1. Ga2O3 in the amorphous phase, O atom (bonded to 3 Ga; 3.14 Å from the defect) at an O vacancy holding one H (charge +1; as H on metal; the missing O was bonded to 3 Ga; nearest metals Ga at 2.0 Å, Ga at 2.0 Å, Ga at 2.2 Å, Ga at 3.1 Å and Ga at 3.3 Å): HSE06 on r2SCAN geometries (remark: such values missed their lab check; a learned potential made the glass; the sign means little, as η is near 1) NQCC C_Q for ¹⁷O 4.92 MHz
2. Ti in P63/mmc, S trapped at a vacancy, S next to 10 Ti: RPBE on rescaled r2SCAN geometries (remark: not checked against measurements) binding energy Eb between the vacancy and the S interstitial (zero-point vibrations omitted, positive if binding is favourable) 1.22 eV, S–vacancy binding energy (relative to interstitial S, positive for attraction, with r2SCAN ZPE correction) 1.25 eV
3. reaction Co(EtCp)2* → Co(cyclo[C(CHCH3)CHCHCHCH])(EtCp)* + H* on Si-terminated CoSi2(111) precovered with 16.1 Si per nm², surface cell area 1.49 nm²: harmonic transition-state theory on optB88-vdW//rev-vdW-DF2 (remark: the same calculation in rev-vdW-DF2 missed its lab check on clean surfaces' barriers; may be too fast, as any rise to the separated fragments isn't counted) log10(kf/s⁻¹) at 200 °C 1.5, log10(kf/s⁻¹) at 300 °C 3.5, log10(kf/s⁻¹) at 400 °C 4.9, log10 of the reactive sticking coefficient at 300 °C -0.8
4. otherwise H-covered Ge(110), reaction Cl* + H* → HCl(g) (recombinative desorption) at two top atoms that face each other across a trough (Ge-Cl and Ge-H), 1.36 nm² cell: HSE06-D3(BJ)//r2SCAN+rVV10 (remark: not checked against measurements) reaction energy to the separated products 2.46 eV
5. the aqueous oxidation of the Si-H bond of Si(SiH3)F2-H (a cluster model of silicon) by H2O2 with NH3, 3 further explicit waters, etchant at 1 mol/L, its parts already together, multistep oxidation: ωB97M-V/C-PCM//B3LYP-D4 (remark: this method missed its lab check; probably too high, as this functional overestimates saddles with a long O-O bond) activation free energy at 25 °C (largest rise from the reactants or any earlier minimum, on or off the pathway) 74.7 kJ/mol, log10 of the per-bond transition state theory rate in s⁻¹ at 25 °C with 1 M preformed etchant complex -0.3
6. AlH(CH3)2 adsorbed on Al-terminated θ-CuAl2(001) precovered with 2.2 dmap per nm², 1.83 nm² cell, dmap: 1-dimethylamino-2-propoxide: r2SCAN+rVV10//rev-vdW-DF2 (remark: the same calculation in rev-vdW-DF2 missed its lab check on clean surfaces; the layer rearranges into a higher form than its reference, and a lower one may exist; the clean surface's cell may differ in width; it binds differently on the clean surface) adsorption energy relative to that on the clean surface (positive = destabilized) 0.23 eV
7. Si52N56H16 model of Si-rich a-SiN:H with 13% hydrogen content, reaction Si-H + NH3 → Si-NH2 + H2 of one molecule with one Si-H bond, at one 1.49 Å bond picked for a low product, with the attacked Si bonded to 1 H, 2 N and 1 Si, and the leaving H to 1 Si: r2SCAN+rVV10 (remark: not checked against measurements; the glass is a bond-switching model) pre-reactive complex energy relative to the separated reactants (free molecule and empty glass) -0.48 eV
8. (101) surface of α-cristobalite SiO2 with a single-silanol density of 4.9 nm⁻², Ti atom (in C9H17N2O3Ti; bonded to 2 N and C, and to O of the surface) of the adsorbed product of the step O-Ti(C5H5)(NMe2)2* + O3 → O-Ti(NMe2)2(C5H5O3)* (earlier: TiCp(NMe2)3 binds at O-H and loses NMe2 as HNMe2), at a coverage of 0.61/nm²: PBEsol ΔSCF on r2SCAN+rVV10 geometries (remark: its lab check passed, but had no case like this; its calibration, in a metal, may not carry over; the product may have lower forms; less sure for a transition metal in a compound) BE(Ti 2p3/2) relative to E_vac of the surface prior to adsorption (single-line experimental calibration) 461.70 eV
9. amorphous In-Ga-Zn oxide (In:Ga:Zn = 3:1:1), H atom (of a hydroxyl; nearest O at 0.975 and 1.89 Å; its O has Zn at 1.97 Å (which has 4 O), In at 2.17 Å (6 O), In at 2.60 Å (6 O)) at interstitial H (charge -1; as a hydroxyl; nearest metals Zn at 2.4 Å, In at 2.6 Å, Ga at 2.6 Å, In at 2.7 Å and In at 2.9 Å): r²SCAN (remark: such values missed their lab check, which had only other elements; a learned potential made the glass; metals trap two of the electrons, and in HSE06 such forms are almost never as stable as charge +1; includes a lasting rearrangement of the glass) ²H NMR quadrupolar coupling parameter C_Q 0.261 MHz, asymmetry parameter η of the electric field gradient tensor 0.04
10. ordered Ga0.75Al0.25P in P-43m, Si interstitial (Si(i)), chemically ordered alloy, growth conditions giving the lowest formation energy, Δμ(Si) = 0 eV with respect to elemental Si: r2SCAN with HSE06 band edges (remark: a lower state may be missing; an unsure finite-size correction; not checked against measurements) defect formation energy of the +3 charge state for EF at the valence band edge 1.95 eV
11. the aqueous oxidation of the Al-P bond of AlCl2(H2O)-PH2 (a cluster model of AlP) by H2O2, 3 further explicit waters, etchant at 1 mol/L, multistep oxidation: r2SCAN-D4/SMD//B3LYP-D4 (remark: this method missed its lab check; includes the metal's uptake of water; the metal may hold too few waters) Gibbs free energy at 25 °C of the 3rd intermediate (bond uncleaved, newly coordinated non-aqua ligand on the metal) minus that of the isolated reactants -61.2 kJ/mol, Gibbs energy of the fourth transition state relative to the separated reactants (P-O forms, Al-P breaks, O-O breaks and 2 H transfers, 25 °C) -33.7 kJ/mol, relative Gibbs energy of the post-reaction complex (25 °C, separated reactants as zero) -447.7 kJ/mol
12. 6-layer stack of BN in Ab Bc Ca Ab Ca Ab stacking, atomic planes listed from the bottom, A/B/C for anions and a/b/c for cations: r2SCAN+rVV10 (remark: not checked against measurements) site-averaged electrostatic potential difference φ_2 − φ_1 (layers indexed bottom to top) 143.3 mV, number of electrons transferred per unit area from layer 1 to layer 2 above it -3.27 ×10¹² cm⁻², site-averaged electrostatic potential difference φ_3 − φ_2 (layers indexed bottom to top) 126.6 mV, number of electrons transferred per unit area from layer 2 to layer 3 above it -3.22 ×10¹² cm⁻², site-averaged electrostatic potential difference φ_4 − φ_3 (layers indexed bottom to top) 120.9 mV, number of electrons transferred per unit area from layer 3 to layer 4 above it -3.25 ×10¹² cm⁻²
13. hydroxylated monoclinic ZrO2 (-111) facet with 4.5 μ-OH groups per nm², surface O atom (bonded to 3 Zr, and to Si of the adsorbate; 0.6 Å below the adsorbate-free surface's top heavy atom) beside intact adsorbed Si(nPr)Cl3, at a coverage of 0.75/nm²: PBEsol ΔSCF on r2SCAN+rVV10 geometries (remark: its lab check passed, but had no case like this; partly dissociated, with a bond stretched by over 18%; at best metastable, as a reacted form is lower; a bond of the surface opens) BE(O 1s) relative to E_vac of the surface prior to adsorption (single-line experimental calibration) 535.56 eV, ΔEB(O 1s) relative to the substrate line 0.73 eV
14. initially clean Cu(110) surface with Br at a coverage of 5.6 × 10¹⁴ cm⁻², recoil ejection of Br from the surface, outermost Br atom with 2 Br-Cu bonds to the surface, recoil along the outward surface normal, 0.72 nm² cell, 0 K: RPBE on r2SCAN geometries (remark: the same calculation in r2SCAN missed its lab check on differences between elements' cohesive energies) energy required to fully detach neutral Br without re-optimisation of any atomic positions 2.70 eV
15. 4H-silicon carbide in P6_3mc, vanadium replacing Si, 4H polytype, charge 0, spin 1/2, on the quasi-cubic site of Si, about Cs symmetry, nucleus: V with 4 C at 1.95 to 1.99 Å, part of the defect and with the most spin: HSE06 Voronoi atomic spin population ρ 1.018 electrons, l = 0 projected spin population in the atom's PAW sphere 0.009 electrons, d-projected spin magnetization within the atom's PAW sphere 0.993 electrons
16. H atom transfer from adsorbed CH3CH2CH2 to the Al-terminated Ni2Al3(10-11) surface, leaving CH3CHCH2*: rev-vdW-DF2 (remark: this method missed its lab check) Ea from the adsorbed reactant 1.05 eV